{"formula": "Ir3CuAl4", "sg": "P4/mmm", "case": "on the lattice of Co3CuAl4", "xc": "HSE06", "density of states N(E) averaged over approximately E_F ± 0.2 eV [states/eV per atom]": 0.149}
{"formula": "trigonal Al5BN6", "sg": "P31m", "case": "uniaxial [0001] strain of +3%", "xc": "DD-RSH-CAM", "computed lowest direct bandgap [eV]": 6.571}
{"formula": "cubic Ba2TlVO6", "sg": "Fm-3m", "xc": "r²SCAN", "remark": "doubtful", "directional harmonic mean hole mass ⟨1/m_h*⟩⁻¹ [m_0]": 1.491}
{"formula": "rhombohedral NaZnSeH", "sg": "R-3m", "case": "+1.5% isotropic strain within the (11-20) plane", "xc": "PET-OMAD-S (machine-learned potential)", "mean atomic volume [Å³/atom]": 18.5}
{"formula": "tetragonal Hf5W", "sg": "P4/mmm", "xc": "optB86b-vdW", "mean atomic volume [Å³/atom]": 20.7}
{"formula": "monoclinic SiO2", "sg": "C2", "case": "uniaxial [100] strain of +1.5%", "xc": "r²SCAN", "energy relative to the unstrained structure [meV/atom]": 0.774, "uniaxial normal stress (compression negative) [GPa]": 0.996}
{"formula": "tetragonal CuNi2Co3", "sg": "P4/mmm", "xc": "vdW-DF-cx", "remark": "doubtful: it includes the strain energy of another functional's geometry", "ΔE_f [eV atom⁻¹]": 0.07}
{"formula": "tetragonal VMnGa", "sg": "I4mm", "case": "in the VMnAl lattice", "xc": "PBEsol", "remark": "without LO-TO splitting", "highest Γ-point phonon frequency [cm-1]": 344}